Simulation summary

r2SCAN run on niobium copper silicide (NbCuSi) (space group No. 129) finished: formation enthalpy = -0.5 eV per atom
r2SCAN run on lutetium tungsten oxide (LuWO4) (space group No. 13) finished: formation enthalpy = -2.9 eV per atom
r2SCAN run on Ti6BN3 (space group No. 11) finished: formation enthalpy = -1.4 eV per atom
r2SCAN run on ZrTaP (space group Pnma) finished: formation enthalpy = -1.1 eV per atom
HSE06 run on ferroelectric LiTaO3 finished: formation enthalpy = -2.8 eV per atom [measured: formation enthalpy = -1419.2 kJ/mol (hexagonal, 298 K)]
HSE06+D3 run on Bi2Se2S (space group No. 62) finished: formation enthalpy = -0.4 eV per atom
r2SCAN run on Sc-Cd-Al compound Sc6Cd5Al (space group No. 65) finished: formation enthalpy = -0.3 eV per atom
rev-vdW-DF2 run on SnAsTe3 (space group No. 160) finished: formation enthalpy = -0.1 eV per atom
r2SCAN run on calcium copper arsenide (CaCuAs2) (space group No. 62) finished: formation enthalpy = -0.7 eV per atom
HSE06 run on PbTiO4 (space group I41md) finished: formation enthalpy = -1.9 eV per atom
r2SCAN run on La-Rh-Be compound LaRh3Be2 (space group No. 191) finished: formation enthalpy = -0.7 eV per atom
HSEsol run on orthorhombic InS finished: formation enthalpy = -0.6 eV per atom [measured: formation enthalpy = -32 kcal/mol (298 K)]